Simulation summary

| Formula | Case | Theory | Remark | Edge a of its 16-atom cell [Å] | Edge b of its 16-atom cell [Å] | Edge c of its 16-atom cell [Å] |
|---|---|---|---|---|---|---|
| bulk wurtzite Al0.75Y0.25N | ordered alloy with zigzag chains of the rarer cation, stress-free | r2SCAN+rVV10 | not checked against measurements | 6.498 | 6.688 | 5.120 |